Calculated properties

TaNbMn4Sn2(110) surface (P4/mmm, tetragonal)
functional: r²SCAN
surface energy: 1.56 J/m²

BaFeSn (P-1, triclinic)
functional: r²SCAN
density: 5.61 g/cm³
energy above competing phases: 70 meV/atom
cohesive energy: 3.81 eV/atom
states at Fermi level: 0.42 per eV per atom

NbSbSe4 (P-1, triclinic)
functional: r2SCAN+rVV10
density: 5.71 g/cm³
energy above competing phases: 43 meV/atom
cohesive energy: 3.99 eV/atom

BiNbSb2Te6 (C2/m, monoclinic)
functional: r2SCAN+rVV10
remark: the magnetic order is undecided
largest atomic moment: 1.42 μB
magnetisation: 0.07 T
size of the spin polarisation at Fermi level: 100 %
lead of parallel spins over the best other order: 3 meV per magnetic atom

NaYCoWO6 (P21, monoclinic)
functional: r2SCAN+U
bulk modulus: 145 GPa

La3Rh4Zn4 (Immm, orthorhombic)
functional: r2SCAN+DMFT at 600 K with a fixed double counting, paramagnetic
paramagnet's gap by DMFT: 0.0 eV
mass enhancement by DMFT: 1.04
electronic heat capacity coefficient γ by DMFT, per formula unit: 10.9 mJ/(mol K²)
largest instantaneous local moment along one axis by DMFT: 1.10 μB
paramagnet's largest lasting local moment along one axis by DMFT: 0.03 μB

KTl2Fe3O6 (P21, monoclinic)
functional: r2SCAN+rVV10
bulk modulus: 38 GPa

PdSe2I6 (P-1)
functional: optB86b-vdW
volume: 35.4 Å³ per atom

Ga2SiTe5 (P42/m, tetragonal)
functional: r2SCAN+rVV10
net magnetic moment: 0.00 μB per atom

Tm3ScS6 (C2/m, monoclinic)
functional: r²SCAN
formation energy: -2.35 eV per atom

Pt2ZrSe4 (C2/m, monoclinic)
functional: r2SCAN+rVV10
formation energy: -0.75 eV per atom

YScO2 (R-3m, rhombohedral)
functional: r²SCAN
net magnetic moment: 0.00 μB per atom

NiTi6N7(401) surface (C2/m, monoclinic)
functional: r²SCAN
surface energy: 1.37 J/m²

L21 MnCo2As
functional: r²SCAN
formation energy: -0.19 eV per atom

La3ZrN4 (C2/m)
functional: r²SCAN
formation energy: -1.62 eV per atom

GeS2 (germanium(IV) sulfide) (Fd-3m, cubic)
functional: r2SCAN, harmonic
lowest optical phonon at Γ (negative if imaginary) by r2SCAN: 90 cm⁻¹
highest phonon at Γ without the LO shift by r2SCAN: 360 cm⁻¹
lowest phonon among the waves that double the cell (negative if imaginary) by r2SCAN: 56 cm⁻¹
most imaginary phonon (negative, or 0 if there is none) by r2SCAN: 0 cm⁻¹
top of the phonon spectrum by r2SCAN: 382 cm⁻¹
mean phonon frequency by r2SCAN: 226 cm⁻¹

Ca3WInAs5 (P63mc, hexagonal)
functional: r²SCAN
volume: 28.9 Å³ per atom

NiFe2O4 (NFO) (Pmma, orthorhombic)
functional: r2SCAN+U
net magnetic moment: 0.00 μB per atom
observed: NiFe2O4 (inverse spinel, Fd-3m): saturation moment per atom 0.329 μB (0 K)

NiNb3S6(0001) surface (P6322, hexagonal)
functional: r²SCAN
surface energy: 0.55 J/m²

La2FeRhTe6 (P-1)
functional: r2SCAN+rVV10
volume: 28.4 Å³ per atom

MnFe2Co (I4/mmm, tetragonal)
functional: r²SCAN
bulk modulus: 151 GPa

PuCuHg (P4/mmm, tetragonal)
functional: r²SCAN
volume: 20.6 Å³ per atom

RbFeO2 (rubidium ferrite) (Cc, monoclinic)
functional: r2SCAN+U
shear modulus: 23 GPa
Young's modulus: 61 GPa

GdV (P21/c, monoclinic)
functional: r²SCAN
volume: 24.0 Å³ per atom